the learned potential PET-MAD, at its own relaxed structure and not DFT's gives Pb2ZrO5 [Cc] a MLIP-relaxed volume of 14.69 Å³/atom, a ML-potential energy of formation for structures optimised with the same potential of -1.950 eV per atom and a formation energy with respect to competing phases, with relaxations and energies from the same ML interatomic potential of 152 meV per atom.
r2SCAN predicts that Hf4Mn2In5 [P2/m] has an average volume per atom of 20.6 Å³/atom.